Simulation summary

## Σ19 (116)[1-10] symmetric tilt grain boundary in rock-salt MgO
PBEsol results
remark: not checked against measurements
grain boundary energy: 2.151 J/m²

## Al(CH3)F2* → AlF2* + CH3* on Mo(110)
harmonic transition-state theory on rev-vdW-DF2 results
remark: this method missed its lab check on barriers; no saddle, as the path falls straight to the products
log10 of the forward rate constant in s⁻¹ (200 °C): 11.8
log10 of the forward rate constant in s⁻¹ (300 °C): 11.8
log10 of the forward rate constant in s⁻¹ (400 °C): 11.7
log10 of the backward rate constant in s⁻¹ (300 °C, per site at unit coverages): 9.1
log10 of the reaction probability per collision from the gas (300 °C): 0.0